| crystal | space group | theory | mean distance d$_{avg}$ of the 6 nearest atoms from the Pb site [Å] |
|---|---|---|---|
| ordered PbGe$_{0.5}$Si$_{0.5}$O$_{4}$ | No. 12 | LDA | 2.131 |
| PbGe$_{4}$Se$_{2}$Te$_{3}$ | No. 8 | PBEsol | 3.187 |